Simulation summary

Formula  Case  Method  Remark  Result
gas-phase protolysis Pt(CH3)2(cod) + HBr → Pt(CH3)(cod)Br + CH4  cod: 1,5-cyclooctadiene  r²SCAN-D4//ωB97X-D3(BJ)  the same calculation in ωB97M-V missed its lab check on activation energies  activation enthalpy at 298 K (from separated reactants, singlet path) 12.4 kJ/mol
gas-phase formation of Sn(CH3)I3 and CH4 from Sn(CH3)2I2 and HI by protonolysis  -  r²SCAN-D4//ωB97X-D3(BJ)  the same calculation in ωB97M-V missed its lab check on activation energies  activation enthalpy at 298 K (from separated reactants, singlet path) 94.0 kJ/mol
the gas-phase protolysis GeH4 + CH3SH → GeH3SCH3 + H2  -  PBE0-D3(BJ)//ωB97X-D3(BJ)  the same calculation in ωB97M-V missed its lab check on activation energies  activation enthalpy at 298 K (from separated reactants, singlet path) 191.6 kJ/mol
the gas-phase reaction Hf(MeCp)2(CH3)2 + cyclo[OSiH2OSiH2] → Hf(OSiH2OSiH2(cyclo[C(CH3)CHCHCHCH]))(MeCp)(CH3)2  second reactant: a molecular model of a siloxane ring of two Si; surface modeled: silica  PBE0-D3(BJ)//ωB97X-D3(BJ)  not checked against measurements; part of the path wasn't followed, so the barrier may be higher  activation enthalpy at 298 K (from separated reactants, singlet path) 72.7 kJ/mol
the gas-phase protolysis WO2Cl2 + CH3SH → WO2(CH3S)Cl + HCl  -  PBE0-D3(BJ)//ωB97X-D3(BJ)  the same calculation in ωB97M-V missed its lab check on activation energies  activation enthalpy at 298 K (from separated reactants, singlet path) 38.2 kJ/mol
gas-phase oxidative addition of HF to W(CO)5 to form WHF(CO)5  -  PW6B95-D3(BJ)//ωB97X-D3(BJ)  the same calculation in ωB97M-V missed its lab check on activation energies  activation enthalpy at 298 K (from separated reactants, singlet path) 61.6 kJ/mol
vapor-phase ligand metathesis of Ta(C2H5)(CH3)3Cl with Zn(C2H5)2 giving Ta(C2H5)2(CH3)3 and Zn(C2H5)Cl  -  PBE0-D3(BJ)//ωB97X-D3(BJ)  not checked against measurements; the saddle lies below the separated products  activation enthalpy at 298 K (from separated reactants, singlet path) 22.5 kJ/mol
gas-phase reaction Ru(dmpd)2 + Si(NH2)4 → Ru(dmpd)(NH2) + Si(NH2)3(CH(C(CH2)(CH3))2)  second reactant: a molecular model of an amino group; surface modeled: silicon nitride; dmpd: 2,4-dimethylpentadienyl  PBE0-D3(BJ)//ωB97X-D3(BJ)  not checked against measurements; the saddle lies below the separated products; another of the model's groups binds in the highest saddle, which may lie too low; a lower saddle may exist  activation enthalpy at 298 K (from separated reactants, singlet path) 176.2 kJ/mol
vapor-phase ligand metathesis of WH(O)F3 with SiH4 giving WH2(O)F2 and SiH3F  -  ωB97M-V//ωB97X-D3(BJ) (ωB97X-V for some structures)  not checked against measurements; part of the path wasn't followed, so the barrier may be higher  activation enthalpy at 298 K (from separated reactants, singlet path) 68.7 kJ/mol
vapor-phase ligand metathesis of Ti(CH3)Cl3 with SiH2I2 giving Ti(CH3)Cl2I and SiH2ClI  -  CCSD(T)//ωB97X-D3(BJ)  not checked against measurements; its basis overbinds saddles with such heavy atoms, so the barrier is probably too low  activation enthalpy at 298 K (from separated reactants, singlet path) 90.0 kJ/mol
gas-phase oxidative addition of Si2H6 to RuH2(PF3)3 to form RuH2(SiH3)2(PF3)3  -  PW6B95-D3(BJ)//ωB97X-D3(BJ)  the same calculation in ωB97M-V missed its lab check on activation energies  activation enthalpy at 298 K (from separated reactants, singlet path) -24.7 kJ/mol
gas-phase ligand exchange between Sb(N(CH3)2)3 and SiH2Cl2 giving Sb(N(CH3)2)2Cl and SiH2ClN(CH3)2  -  PW6B95-D3(BJ)//ωB97X-D3(BJ)  not checked against measurements; part of the path wasn't followed, so the barrier may be higher; a lower saddle may exist  activation enthalpy at 298 K (from separated reactants, singlet path) -0.3 kJ/mol
gas-phase formation of MoCl3F2 and HCl from MoCl4F and HF by protonolysis  -  r²SCAN-D4//ωB97X-D3(BJ)  the same calculation in ωB97M-V missed its lab check on activation energies  activation enthalpy at 298 K (from separated reactants, doublet path) -5.1 kJ/mol
gas-phase reaction WCl5 + Si(NH2)(OSiH3)3 → W(NHSi(OSiH3)3)Cl4 + HCl  second reactant: a molecular model of an amino group on oxide; surface modeled: silicon oxynitride  ωB97M-V//ωB97X-D3(BJ)  not checked against measurements; strong spin-orbit coupling is left out  activation enthalpy at 298 K (from separated reactants, doublet path) -1.8 kJ/mol
gas-phase formation of MoO2(CH3CH2O)Cl and HCl from MoO2Cl2 and CH3CH2OH by protonolysis  -  PBE0-D3(BJ)//ωB97X-D3(BJ)  the same calculation in ωB97M-V missed its lab check on activation energies  activation enthalpy at 298 K (from separated reactants, singlet path) 17.4 kJ/mol
the gas-phase protolysis WO2(CH3O)Cl + CH3OH → WO2(CH3O)2 + HCl  -  PBE0-D3(BJ)//ωB97X-D3(BJ)  the same calculation in ωB97M-V missed its lab check on activation energies  activation enthalpy at 298 K (from separated reactants, singlet path) 15.0 kJ/mol
gas-phase protolysis MoCp2Cl2 + HCOOH → Mo(HCOO)CpCl2 + CpH  -  r²SCAN-D4//ωB97X-D3(BJ)  the same calculation in ωB97M-V missed its lab check on activation energies  activation enthalpy at 298 K (from separated reactants, triplet path) 71.9 kJ/mol
gas-phase abstraction Ti(N(CH3)2)2Cl2 + OH → Ti(CH3NCH2)(N(CH3)2)Cl2 + H2O  -  PW6B95-D3(BJ)//ωB97X-D3(BJ)  the same calculation in ωB97M-V missed its lab check on activation energies  activation enthalpy at 298 K (from separated reactants, doublet path) -107.7 kJ/mol
insertion reaction AlF3 + SiHCl → Al(SiHClF)F2 in the gas phase  -  r²SCAN-D4//ωB97X-D3(BJ)  the same calculation in ωB97M-V missed its lab check on activation energies  activation enthalpy at 298 K (from separated reactants, singlet path) -86.7 kJ/mol
gas-phase formation of Si(CH3)(OH)3 and CH4 from Si(CH3)2(OH)2 and H2O by protonolysis  -  r²SCAN-D4//ωB97X-D3(BJ)  the same calculation in ωB97M-V missed its lab check on activation energies  activation enthalpy at 298 K (from separated reactants, singlet path) 145.8 kJ/mol